Simulation summary

r2SCAN on r2SCAN+rVV10 geometries gives a surface Zr atom (bonded to 6 O; 1.8 Å below the adsorbate-free surface's top heavy atom) beside intact adsorbed Ti(NMe2)4 on monoclinic ZrO2(-111) hydroxylated to 4.5 bridged OH groups/nm² (coverage 0.75 per nm²) (remark: a bond of the surface opens) a Bader charge of Zr (ground state) of 2.61 e and a Bader charge of Zr (with the core hole, counting its charge) of 2.64 e.